Simulation summary

H-terminated Si(110) (apart from the reaction site), cell's unreacted Si-H bonds (7, held in place) around the step SiH2Cl2(g) → SiH2Cl* + Cl* (at two bonded surface atoms (bare Ge and bare Ge)), supercell cross-section 1.3 nm² by PBEsol Born charges (remark: not checked against measurements; rough, from few k-points) -> ΣI_IR of their stretches (before the step, E ∥ surface normal) 49 km/mol
electron-impact cracking of Pd(CO)3 gas to Pd(CO)2⁺ + CO + 2e⁻ by ωB97M-V//ωB97X-D3(BJ) (remark: not checked against measurements; far from the other functionals) -> 0 K thermochemical threshold energy 8.83 eV
sinoite (Si2ON2), Cr-for-Si substitution (Cr_Si), atoms exchanged with reservoirs of the pure elements by r2SCAN with HSE06 band edges (remark: not checked against measurements) -> formation energy with the Fermi level at midgap 3.06 eV, preferred defect charge q with the electron chemical potential at mid-gap 0.00 e
cubic PdAl2 (Fm-3m) by rev-vdW-DF2 (remark: not checked against measurements; counts from a falsely ferromagnetic state of an element) -> Gibbs free energy of formation at 200 °C (harmonic approximation) -0.619 eV per atom, Gibbs free energy of formation at 300 °C (harmonic approximation) -0.617 eV per atom, Gibbs free energy of formation at 400 °C (harmonic approximation) -0.615 eV per atom
2H-AlN, N-N pair (N_i–N_i), charge +2, atom: Al with 5 N at 1.79 to 2.32 Å and 2 Al at 2.60 to 2.61 Å, 1.8 Å from the defect by r2SCAN ΔSCF (remark: such values missed their lab check, which had only other elements) -> Al 2p core-level binding energy shift from the defect-free crystal 1.35 eV, initial-state Al 2p binding-energy shift with respect to the pristine crystal 1.42 eV, core-hole screening component of the aluminum 2p XPS chemical shift vs. the defect-free crystal -0.07 eV
In-Zn-O in the amorphous phase (In:Zn at. ratio 1:2), O atom (bonded to 3 In and 1 Zn; 3.39 Å from the defect) at an O vacancy holding two H (charge 0; as two H on metals; the missing O was bonded to 4 In; nearest metals In at 2.3 Å, In at 2.6 Å, In at 2.6 Å, In at 2.8 Å and Zn at 3.0 Å) by r2SCAN (remark: not checked against measurements; a learned potential made the glass; with the core hole its sign may differ) -> initial-state contribution to the O 1s binding energy shift from the average over O atoms in the defect-free film 0.39 eV, defect-induced initial-state shift in the O 1s binding energy of the same atom 0.10 eV
gaseous C12H32GeN4 (SMILES CC(C)[NH][Ge]([NH]C(C)C)([NH]C(C)C)[NH]C(C)C), from the crystal with space group C2, 1 formula unit per primitive cell, hypothetical packing copied from the Si analogue by rev-vdW-DF2 -> total dipole moment 0.01 D, Ge-N bond length (avg.) 1.842 Å
structurally rearranged OH-functionalized amorphous SiO2 that has adsorbed 5.5 HF molecules per square nanometer, removal of one surface atom as H2O(g), 1.45 nm^2 surface supercell by r2SCAN+rVV10 (remark: not checked against measurements; a rebuilt layer, which a real surface needn't reach; an upper bound; one patch of a glass that a learned potential made) -> removal energy of the most easily removed site found, with surface species providing any ligands 0.71 eV
thermal atomic layer deposition of Mo on Mo(110) from MoO2Cl2 and CH3CH(CH3)OH, with MoO2Cl2 dosed first, doses: 10 Pa for 2 s then 100 Pa for 10 s, with 5 s purges by a mean-field microkinetic model on r2SCAN+rVV10//rev-vdW-DF2 (worse than guessing on published processes) (remark: this model missed its lab check; saturation is unsure, as dense layers rebuild the surface; no growth of Mo; that may be false, as this functional puts deposition too far uphill) -> net areal density of Mo atoms added per cycle at 200 °C 0.00 atoms/nm²
amorphous Ga2O3 (a-Ga2O3), O atom (bonded to 3 Ga; to 4 Ga without the defect; 2.13 Å from the defect) at an O vacancy holding one H (charge +1; as H on metal; the missing O was bonded to 3 Ga; nearest metals Ga at 1.9 Å, Ga at 2.2 Å, Ga at 2.3 Å, Ga at 3.3 Å and Ga at 3.7 Å) by r2SCAN (remark: not checked against measurements; a learned potential made the glass; without the cell's charged background, about 0.2 eV higher per unit of positive charge; with the core hole its sign may differ) -> initial-state contribution to the O 1s binding energy shift from the average over O atoms in the defect-free film 0.34 eV, defect-induced initial-state shift in the O 1s binding energy of the same atom 0.15 eV
additional O atom in a-Ta50N32O18, mean value for the set of cells by r2SCAN on a learned potential's geometries (remark: the chain of hops may not join up in DFT; exchange with the host's own atoms wasn't searched, and may be easier; a learned potential made the glass) -> mean hop length along the easiest endless path 1.4 Å
bare Cu(111), band of the N-H stretch of NH bonded to C and two Cu (one mode per cell) at the reacting site after the step aniline → NHPh* + H* (aniline dissociates at a bond to H), 0.9 nm² cell by rev-vdW-DF2 (remark: such values missed their lab check in r2SCAN+rVV10; the product may have lower forms) -> harm. freq. 3353 cm^-1